First-principles data

Ba<sub>3</sub>Cl<sub>2</sub>Ge (space group Immm, no. 71) / r²SCAN+rVV10 / quadrupole coupling size (Cl): 1.81 MHz / highest NQR line (Cl): 0.945 MHz
YSn<sub>2</sub>Ge (yttrium tin germanide) (space group P4/mmm, no. 123) / r²SCAN / quadrupole coupling size (Ge): 64.4 MHz / highest NQR line (Ge): 10.7 MHz
MgAl2Si2 (space group P-3m1) / r²SCAN / quadrupole coupling size (Al): 2.11 MHz / highest NQR line (Al): 0.632 MHz / field gradient Vzz (Si): 1.09 ×10²¹ V/m² / field gradient's asymmetry (Si): 0.00
NbPtGa2 (space group P4/mmm) / r²SCAN / quadrupole coupling size (Ga): 31.0 MHz / highest NQR line (Ga): 15.9 MHz
C<sub>12</sub>H<sub>16</sub>Br<sub>2</sub>CuN<sub>4</sub>O<sub>4</sub> (space group P2<sub>1</sub>/c, no. 14) / r²SCAN+rVV10 / quadrupole coupling size (Br): 37.6 MHz / highest NQR line (Br): 20.1 MHz
Cs<sub>2</sub>NiPuO<sub>6</sub> (cesium nickel plutonium oxide) (space group P-3m1, no. 164) / r²SCAN+U / quadrupole coupling size (Ni): 2.92 MHz / highest NQR line (Ni): 1.46 MHz / field gradient Vzz (O): 8.09 ×10²¹ V/m² / field gradient's asymmetry (O): 0.62 / quadrupole coupling size (O): 5.01 MHz / highest NQR line (O): 1.41 MHz
NaOsH2Cl8 (space group C2/m) / r²SCAN+rVV10 / quadrupole coupling size (H): 0.150 MHz / highest NQR line (H): 0.114 MHz
Sr<sub>2</sub>MgAu<sub>3</sub>Ge<sub>4</sub> (strontium magnesium gold germanide) (space group P-4m2, no. 115) / r²SCAN / quadrupole coupling size (Mg): 3.87 MHz / highest NQR line (Mg): 1.16 MHz